transition-state theory on rev-vdW-DF2//r2SCAN+rVV10 (no better than guessing on published processes) run on clean (0001) surface of ruthenium in comparison with amorphous SiO2 bearing 4.1 OH per square nanometer, initial uptake of tricarbonyl(1,3-cyclohexadiene)ruthenium after the inhibitor butylphosphonic acid (100 Pa; a layer with a one-molecule gap in each cell wherever it stays), p_precursor = 10 Pa (remark: this method missed its lab check on sticking probabilities; first steps on ideal surfaces, not a film's selectivity; one patch of a glass that a learned potential made; the slab has a lower form; this approach missed its lab check on selectivity; uptake on Ru(0001) is rough) finished: lg of the substrate-to-substrate uptake rate ratio, Ru(0001) divided by SiO2, T = 150 °C = -19.9, lg of the substrate-to-substrate uptake rate ratio, Ru(0001) divided by SiO2, T = 250 °C = -16.9